r2SCAN+rVV10 gives Sr2Sc2Bi2As (space group I4/mmm) a permittivity at 633 nm (ε1) of 9.7 and a permittivity at 633 nm (ε2) of 11.
r2SCAN+U gives CsVF4 (space group P2/c) an electron density of states mass of 31 m_e, an effective density of conduction states at 300 K of 4.3e+21 per cm³, a distance to the next conduction band of its spin of 0.00 eV, a hole density of states mass of 39 m_e, an effective density of valence states at 300 K of 6.2e+21 per cm³ and a distance to the next valence band of its spin of 0.00 eV.